* AlCl3La3 [Pm-3m, No. 221]: r²SCAN+rVV10 ρ 4.27 g/cc, formation energy with respect to competing phases 24 meV atom⁻¹, cohesion energy 4.70 eV/atom, total DOS at the Fermi energy 0.22 per eV per atom
* Bi2CdS4 [Fd-3m, No. 227]: r²SCAN ρ 5.79 g/cc, formation energy with respect to competing phases 30 meV atom⁻¹, cohesion energy 3.00 eV/atom
* CNb6O2 [P-31m, No. 162]: r²SCAN ρ 8.05 g/cc, formation energy with respect to competing phases 80 meV atom⁻¹, cohesion energy 6.87 eV/atom, total DOS at the Fermi energy 0.57 per eV per atom
* CsHgI6Sc [I-4, No. 82]: r²SCAN+rVV10 ρ 4.93 g/cc, formation energy with respect to competing phases 133 meV atom⁻¹, cohesion energy 2.64 eV/atom